DFT results

formula & symmetry & method & mass density [g/cm^3] & E$_{hull}$ (compound itself excluded from the hull) [meV per atom] & cohesive energy of the solid [eV/atom] \\
\hline
Rh$_3$InSnSe$_2$ & No. 166 & r²SCAN & 8.85 & -3 & 4.37 \\